{"formula": "Ba3 N1", "sg": "P63/mcm, no. 193", "case": "substitutional Sr on the Ba site (Sr_{Ba}), substituted fraction x = 1/18", "xc": "PET-OMAD-S (machine-learned potential)", "energy of substitution [eV]": -0.15}
{"formula": "O7 Si2 Sn1 Zn1", "sg": "C2, no. 5", "case": "substitutional B on the Si site (B_{Si}), substituted fraction x = 1/6", "xc": "r²SCAN+rVV10", "remark": "doubtful: it includes the strain energy of another functional's geometry", "energy of substitution [eV]": 4.17}
{"formula": "C1 N1 Nb1 Ta1", "sg": "R3m, no. 160", "case": "substitutional Cl on the C site (Cl_{C}), substituted fraction x = 1/7", "xc": "PET-MAD-S 1.6 (machine-learned potential)", "energy of substitution [eV]": 2.68}
{"formula": "Al1 N3 Sc1 Y1", "sg": "P1, no. 1", "case": "substitutional Ti on the Sc site (Ti_{Sc}) (site 2 of 2), substituted fraction x = 1/4", "xc": "GGA-PBEsol", "remark": "doubtful: it relaxed to a cell whose proportions differ from the given one's by over 8%", "energy of substitution [eV]": 0.51}
{"formula": "Ti3Ta3Al2C4", "sg": "P-3m1", "case": "Nb substituting for Ta (6-fold site), 1 in 12", "xc": "r²SCAN", "energy of substitution [eV]": 0.15}
{"formula": "Hf2 S2 Se1 Te1", "sg": "P3m1, no. 156", "case": "substitutional I on the Te site (I_{Te}), substituted fraction x = 1/4", "xc": "SevenNet-0 (machine-learned potential)", "remark": "doubtful: it includes the strain energy of another functional's geometry", "energy of substitution [eV]": -0.30}
{"formula": "YScSi2O7", "sg": "C2", "case": "Sb substituting for Si, 1 in 6", "xc": "r²SCAN", "energy of substitution [eV]": 6.81}
{"formula": "Li1 Pd3", "sg": "Pm-3m, no. 221", "case": "substitutional In on the Li site (In_{Li}), substituted fraction x = 1/8", "xc": "GGA-PBE", "energy of substitution [eV]": -0.47}
{"formula": "quartz (SiO2)", "sg": "P3221, no. 154", "case": "substitutional B on the Si site (B_{Si}), substituted fraction x = 1/9", "xc": "GGA-PBEsol", "energy of substitution [eV]": 4.19}
{"formula": "NaTiO2", "sg": "R3m", "case": "Pb substituting for Ti, 1 in 7", "xc": "GGA-PBEsol", "energy of substitution [eV]": 5.76}
{"formula": "Hf1 Si4 Ti1", "sg": "F222, no. 22", "case": "substitutional Ta on the Hf site (Ta_{Hf}), substituted fraction x = 1/6", "xc": "GGA-PBEsol", "remark": "doubtful: it includes the strain energy of another functional's geometry", "energy of substitution [eV]": -0.08}
{"formula": "Cu2 La1 Si2", "sg": "I4/mmm, no. 139", "case": "substitutional Zn on the Cu site (Zn_{Cu}), substituted fraction x = 1/10", "xc": "MACE-MPA-0 (machine-learned potential)", "energy of substitution [eV]": 0.20}
{"formula": "C1 In2 S1", "sg": "P3m1, no. 156", "case": "substitutional Si on the In site (Si_{In}) (4-fold site), (0001) biaxial strain ε_∥ = +1% (ordered-cell indexing), 1 of 18 sublattice sites", "xc": "WC", "remark": "doubtful: it includes the strain energy of another functional's geometry", "energy of substitution [eV]": 0.61}
{"formula": "delafossite AgAlO2", "sg": "R-3m, no. 166", "case": "substitutional In on the Al site (In_{Al}), substituted fraction x = 1/7", "xc": "GGA-PBE", "energy of substitution [eV]": 4.34}
{"formula": "AgAl", "sg": "P3m1", "case": "Li substituting for Ag (site 1 of 4), 1 in 16", "xc": "MACE-MPA-0 (machine-learned potential)", "energy of substitution [eV]": -0.56}
{"formula": "Pt3 S1 Se7 Ti1", "sg": "Pm, no. 6", "case": "substitutional Te on the Se site (Te_{Se}) (site 2 of 7), substituted fraction x = 1/14", "xc": "SevenNet-l3i5 (machine-learned potential)", "remark": "doubtful: it includes the strain energy of another functional's geometry", "energy of substitution [eV]": 0.12}